Formula & Space group & System & Theory & Result \\
\hline
LiAc4AgO8 & Cmmm & - & DFT (r2SCAN) & volume 16.2 Å³/atom \\
In$_2$YBa$_3$O$_6$ & No. 164 & - & DFT (r2SCAN) & plasma frequency 1.51 eV; rms Fermi velocity 2.68 ×10⁵ m/s; resistivity times mean free path 59.6 ×10⁻¹⁶ Ω m²; lowest plasma frequency 0.59 eV; highest plasma frequency 1.80 eV; resistivity times mean free path along best axis 42.4 ×10⁻¹⁶ Ω m² \\
CeKTe$_4$ & No. 125 & - & r2SCAN+rVV10 & energy above hull 8 meV/atom; cohesive energy 3.67 eV/atom; density 5.46 g/cm³ \\
TmAgTe2 & P-421m & - & r2SCAN+rVV10 & mean electron effective mass 0.51 m_e \\
PuCs$_2$I$_2$Cl$_4$ & No. 12 & - & r2SCAN+U & field gradient Vzz (Cs) 1.67 ×10²¹ V/m²; field gradient's asymmetry (Cs) 0.29; quadrupole coupling size (Cs) 0.138 MHz; highest NQR line (Cs) 0.029 MHz; field gradient Vzz (I) 18.6 ×10²¹ V/m²; field gradient's asymmetry (I) 0.09 \\
AuBi2Te & R-3m & - & r2SCAN+rVV10 & width of hyperbolic range 0.00 eV; mean interband ε2 from 800 to 2500 nm 39 \\
BiCdSrI & No. 166 & - & r2SCAN+rVV10 & electron mass (in the ab plane) 0.053 m_e; electron mass (along c) 5.8 m_e \\
La6RuPdPt2 & R3 & 99Ru Mössbauer spectrum & DFT (r2SCAN) & isomer shift against Ru metal (Ru) 0.33 mm/s; quadrupole coupling (Ru) -0.30 mm/s; field gradient Vzz (Ru) -3.83 ×10²¹ V/m²; field gradient's asymmetry (Ru) 0.00 \\